{"compound": "Zr3Te2S4", "space_group": "P3m1, no. 156", "method": "r²SCAN", "formation energy per atom [eV atom⁻¹]": -1.54}
{"compound": "Au2TiMg", "space_group": "Fm-3m, no. 225", "method": "r²SCAN", "formation energy per atom [eV atom⁻¹]": -0.50}
{"compound": "BaCsPS4", "space_group": "Pnma, no. 62", "method": "r²SCAN", "formation energy per atom [eV atom⁻¹]": -1.43}
{"compound": "cubic double perovskite NbAlSr2O6", "method": "r²SCAN", "formation energy per atom [eV atom⁻¹]": -3.29}
{"compound": "HfIrGe", "space_group": "Pnma", "method": "GGA-PBEsol", "formation energy per atom [eV atom⁻¹]": -0.87}
{"compound": "InLa2", "space_group": "P-6m2, no. 187", "method": "r²SCAN", "formation energy per atom [eV atom⁻¹]": -0.49}
{"compound": "CoSrSi", "space_group": "P4/nmm, no. 129", "method": "r2SCAN+rVV10", "formation energy per atom [eV atom⁻¹]": -0.42}
{"compound": "InZn3La", "space_group": "I4mm, no. 107", "method": "r2SCAN+rVV10", "formation energy per atom [eV atom⁻¹]": -0.42}
{"compound": "Sb3Te2S", "space_group": "P-3m1, no. 164", "method": "HSE06+D3", "formation energy per atom [eV atom⁻¹]": -0.14}
{"compound": "L12 AgPt3", "space_group": "Pm-3m, no. 221", "method": "r2SCAN+rVV10", "formation energy per atom [eV atom⁻¹]": 0.01}
{"compound": "Tb2GeCl2", "space_group": "P-3m1, no. 164", "method": "r2SCAN+D4", "formation energy per atom [eV atom⁻¹]": -1.96}
{"compound": "huntite-type HoFe3B4O12", "space_group": "R32, no. 155", "method": "r2SCAN+U", "formation energy per atom [eV atom⁻¹]": -2.50}
{"compound": "AlDyO3 perovskite", "method": "r2SCAN+rVV10", "formation energy per atom [eV atom⁻¹]": -3.74, "experiment": "formation enthalpy -1794.6 kJ/mol (perovskite, 298 K)"}
{"compound": "LiMgAlSe3", "space_group": "Cm", "method": "r²SCAN", "formation energy per atom [eV atom⁻¹]": -1.31}
{"compound": "AlCdSbS", "space_group": "R3m, no. 160", "method": "HSE", "formation energy per atom [eV atom⁻¹]": -0.58}
{"compound": "In2TeS4", "space_group": "I4/m, no. 87", "method": "r2SCAN+rVV10", "formation energy per atom [eV atom⁻¹]": -0.50}
{"compound": "BiPdLi", "space_group": "I4mm, no. 107", "method": "r²SCAN", "formation energy per atom [eV atom⁻¹]": -0.41}
{"compound": "Al3Ir4Li", "space_group": "I4/mmm, no. 139", "method": "r²SCAN", "formation energy per atom [eV atom⁻¹]": -0.89}
{"compound": "Sc5In2O2", "space_group": "Imma", "method": "r²SCAN", "formation energy per atom [eV atom⁻¹]": -1.69}
{"compound": "ZrNa2Te3", "space_group": "C2/m, no. 12", "method": "r²SCAN", "formation energy per atom [eV atom⁻¹]": -1.14}
{"compound": "MgTa48W16", "space_group": "R3m", "system": "no spin", "method": "r²SCAN", "formation energy per atom [eV atom⁻¹]": 0.07}
{"compound": "ThAs", "space_group": "Fm-3m, no. 225", "method": "LDA", "formation energy per atom [eV atom⁻¹]": -1.40}
{"compound": "Sm5CsTe8", "space_group": "C2/m, no. 12", "method": "r2SCAN+rVV10", "formation energy per atom [eV atom⁻¹]": -1.67}
{"compound": "ZnFeMn6N2", "space_group": "P4/mmm, no. 123", "method": "r²SCAN", "formation energy per atom [eV atom⁻¹]": -0.31}
{"compound": "V4Pd3CaO12", "space_group": "Im-3, no. 204", "method": "r²SCAN", "formation energy per atom [eV atom⁻¹]": -2.05}
{"compound": "SnSc4N3", "space_group": "P63/mmc, no. 194", "method": "r²SCAN", "formation energy per atom [eV atom⁻¹]": -1.80}
{"compound": "WHfSi", "space_group": "Pnma, no. 62", "method": "r²SCAN", "formation energy per atom [eV atom⁻¹]": -0.65}
{"compound": "BiPt3Ba6", "space_group": "P21/m, no. 11", "method": "r2SCAN+rVV10", "formation energy per atom [eV atom⁻¹]": -0.82}
{"compound": "SnGe4O9", "space_group": "C2, no. 5", "method": "r2SCAN+rVV10", "formation energy per atom [eV atom⁻¹]": -1.75}
{"compound": "L12 Ni3Sn", "space_group": "Pm-3m", "method": "r²SCAN", "formation energy per atom [eV atom⁻¹]": -0.12, "experiment": "Ni3Sn (P63/mmc): formation enthalpy -97.3 kJ/mol (298 K)"}
{"compound": "GaCaN", "space_group": "P4/nmm, no. 129", "method": "r²SCAN", "formation energy per atom [eV atom⁻¹]": -0.86}
{"compound": "Pd9Ta2Zr", "space_group": "I4/mmm, no. 139", "method": "r²SCAN", "formation energy per atom [eV atom⁻¹]": -0.59}